Computed values

## face-centered cubic platinum, ε_biax = +1.5% in the (111) plane
r2SCAN meta-GGA results
resistivity from phonons at 300 K (in the basal plane): 10.97 μΩ cm
resistivity from phonons at 300 K (along c): 9.591 μΩ cm
electron-phonon coupling constant λ: 0.716
electrons' mean free path at 300 K: 5.015 nm
observed: unstrained Pt (Fm-3m): resistivity 10.6 μΩ cm (wire), electron–phonon coupling constant 0.6 (empirical, from tunnelling, Tc and specific heat)

## Cd1 O1 Sc2 [R3m]
r2SCAN meta-GGA results
resistivity from phonons at 300 K (in the basal plane): 42.51 μΩ cm
resistivity from phonons at 300 K (along c): 204.1 μΩ cm
electron-phonon coupling constant λ: 0.592
electrons' mean free path at 300 K: 3.664 nm

## ScAlB4 [P6/mmm], 2 + 2 superlattice
GGA-PBEsol results
resistivity from phonons at 300 K (in the basal plane): 7.944 μΩ cm
resistivity from phonons at 300 K (along c): 10.27 μΩ cm
electron-phonon coupling constant λ: 0.271
electrons' mean free path at 300 K: 17.22 nm

## Ba1 Cu2 Mg2 [I4/mmm]
r2SCAN meta-GGA results
resistivity from phonons at 300 K (in the basal plane): 16.75 μΩ cm
resistivity from phonons at 300 K (along c): 17.73 μΩ cm
electron-phonon coupling constant λ: 0.365
electrons' mean free path at 300 K: 9.010 nm

## LaV2Si2C [P4/mmm]
r2SCAN meta-GGA results
resistivity from phonons at 300 K (in the basal plane): 36.30 μΩ cm
resistivity from phonons at 300 K (along c): 59.38 μΩ cm
electron-phonon coupling constant λ: 0.280
electrons' mean free path at 300 K: 6.138 nm

## Hf2 V2 W3 [R-3m], constrained to the Ti2V2W3 lattice
r2SCAN meta-GGA results
resistivity from phonons at 300 K (in the basal plane): 31.71 μΩ cm
resistivity from phonons at 300 K (along c): 27.49 μΩ cm
electron-phonon coupling constant λ: 0.718
electrons' mean free path at 300 K: 3.092 nm

## Ir1 Ni1 Ru1 [I4mm], constrained to the RuNiCu lattice
GGA-PBEsol results
resistivity from phonons at 300 K (in the basal plane): 7.367 μΩ cm
resistivity from phonons at 300 K (along c): 10.20 μΩ cm
electron-phonon coupling constant λ: 0.378
electrons' mean free path at 300 K: 6.022 nm

## LaTiAs2 [R-3m]
r2SCAN meta-GGA results
resistivity from phonons at 300 K (in the basal plane): 38.78 μΩ cm
resistivity from phonons at 300 K (along c): 31.88 μΩ cm
electron-phonon coupling constant λ: 0.344
electrons' mean free path at 300 K: 4.768 nm

## Ge2 Mg1 Pt1 Sr1 [I-4m2]
r2SCAN meta-GGA results
resistivity from phonons at 300 K (in the basal plane): 17.79 μΩ cm
resistivity from phonons at 300 K (along c): 24.11 μΩ cm
electron-phonon coupling constant λ: 0.286
electrons' mean free path at 300 K: 10.67 nm

## Ag1 Ga1 Pd1 Pt1 [P4mm]
r2SCAN meta-GGA results
resistivity from phonons at 300 K (in the basal plane): 5.325 μΩ cm
resistivity from phonons at 300 K (along c): 4.086 μΩ cm
electron-phonon coupling constant λ: 0.196
electrons' mean free path at 300 K: 26.63 nm

## Ca1 Ni2 Ti1 [P4/mmm]
r2SCAN meta-GGA results
resistivity from phonons at 300 K (in the basal plane): 15.89 μΩ cm
resistivity from phonons at 300 K (along c): 36.61 μΩ cm
electron-phonon coupling constant λ: 0.304
electrons' mean free path at 300 K: 6.618 nm

## Ag2 In1 Ni3 [R-3m], constrained to the Mg2Ni3In lattice
r2SCAN meta-GGA results
resistivity from phonons at 300 K (in the basal plane): 26.67 μΩ cm
resistivity from phonons at 300 K (along c): 20.67 μΩ cm
electron-phonon coupling constant λ: 0.304
electrons' mean free path at 300 K: 5.318 nm